Computed values

| formula | functional | remark | thermochemical threshold energy at 0 K [eV] |
|---|---|---|---|
| gas-phase dissociative ionization e⁻ + Al(nPr)Cl → Al(nPr)⁺ + Cl + 2 e⁻ | r²SCAN-D4//ωB97X-D3(BJ) | not checked against measurements | 11.13 |